Simulation summary

crystal & system & theory & remark & net p spin on the atom (in its PAW sphere) [electrons] \\
\hline
m-zirconia & Sc substitutional on Zr (Sc_Zr), charge +1, spin 1, about C1 symmetry, nucleus: O with 2 Zr at 2.04 to 2.08 Å and 1 Sc at 2.17 Å, 2.57 Å from the atom with the most spin & hybrid DFT (HSE06) & a lower, rearranged state exists & 0.072 \\